crystal & space group & method & ΔE_f [eV/atom] \\
\hline
ZrV(PO4)3 & R3c & r2SCAN meta-GGA & -2.63 \\
TlAuBr6 & P-1 & r²SCAN+rVV10 & -0.34 \\
CmHP4O12 & P-1 & r2SCAN meta-GGA & -2.46 \\
HfRhSi2 & Cmcm & r2SCAN meta-GGA & -0.75 \\
TiGaAl & I41/amd & r2SCAN meta-GGA & -0.48 \\
MnRh & Pm-3m & r2SCAN meta-GGA & -0.42 \\
Sr2PtCmO6 & P21/c & r2SCAN meta-GGA & -2.40 \\
Li5PS4Cl2 & Amm2 & r2SCAN meta-GGA & -1.40 \\
Y2Ni3ZnGa4 & P-4m2 & r2SCAN meta-GGA & -0.58 \\
Y2Pd3AuAl4 & P-4m2 & r2SCAN meta-GGA & -0.86 \\
CuSn(SO4)2 & P-1 & r2SCAN meta-GGA & -1.29 \\
In2O(TeO3)2 & C2/c & r2SCAN meta-GGA & -1.36 \\
LiMn(HPO4)2 & P21212 & r²SCAN+U & -2.16 \\
CuMg30NiO32 & P4/mmm & r²SCAN+U & -2.91 \\
NaCa2RhO4 & Cmmm & r2SCAN meta-GGA & -2.26 \\
Cu2CdSiSe3S & Cm & r2SCAN meta-GGA & -0.51 \\
Ti3Ta3Pt2 & Pmm2 & r2SCAN meta-GGA & -0.62 \\
Sc2Ni3PtSi4 & P-4m2 & r2SCAN meta-GGA & -0.88 \\
LuYO3 & C2 & r2SCAN meta-GGA & -3.86 \\
Ti2FeCoIr2Al2 & P-4m2 & r2SCAN meta-GGA & -0.84 \\
Sc14HfAl & Amm2 & r2SCAN meta-GGA & 0.01 \\
Ca2DyUO6 & R3 & r²SCAN+U & -3.61 \\
RbAgTiF6 & P312 & r2SCAN meta-GGA & -3.04 \\
TaNb15 & Cmmm & r2SCAN meta-GGA & 0.00 \\
Rb3ScNp2S6 & C2/m & r²SCAN+rVV10 & -1.94 \\
CaPt4Sn12 & Im-3 & r2SCAN meta-GGA & -0.39 \\
C8H3Cl2CuNO4 & P21/c & r²SCAN+rVV10 & -0.33 \\
Tl3(B12H12)Cl & R-3m & r2SCAN meta-GGA & -0.30 \\
BaMg3Cu & Pm-3m & r2SCAN meta-GGA & -0.03 \\
NaSr3RuO6 & R-3c & r2SCAN meta-GGA & -2.43 \\
RbKAg2Po2 & P-3m1 & r²SCAN+rVV10 & -0.59 \\
YWN3 & C2/m & r2SCAN meta-GGA & -1.15 \\